RbMnF4 [R-3, rhombohedral]
functional: DFT-PBE
calculated Eg (direct): 2.20 eV

V5Pd [P6322]
functional: DFT-PBE
formation energy from the elements: 0.12 eV/atom

Mo2Re2C3 [P6_3/mmc, hexagonal]
functional: DFT-PBE
formation energy from the elements: -0.09 eV/atom

ordered Cs2SbBr1.5Cl4.5 [R3m, rhombohedral]
functional: HSEsol
magnetization M: 0.06 μB/atom

CuPtO2 [Pmna, orthorhombic]
functional: DFT-PBE
calculated Eg (direct): 0.43 eV

Ta3Co [I4/mcm, tetragonal]
functional: DFT-PBE
cell volume per atom: 16.7 Å³/atom

Cs2Ag2F13 [P-1]
functional: DFT (r2SCAN)
calculated Eg (direct): 1.90 eV

Tl2PdBr4 [P4/mmm]
functional: r2SCAN+rVV10
magnetization M: 0.00 μB/atom

CsTl4F5 [I-4, tetragonal]
functional: hybrid DFT (HSE06)
magnetization M: 0.00 μB/atom

NiAs-type CrTe
functional: DFT-PBE
D_calc: 6.43 g/cm^3
ΔE vs. competing phases: 153 meV per atom
cohesive energy: 3.28 eV/atom
density of states at the Fermi energy: 0.46 per eV per atom

TiWNi2B2 [Pmn2_1, orthorhombic]
functional: DFT (r2SCAN)
bulk elastic modulus: 286 GPa

Li4TiO4 [Fmm2, orthorhombic]
functional: DFT (r2SCAN)
magnetization M: 0.00 μB/atom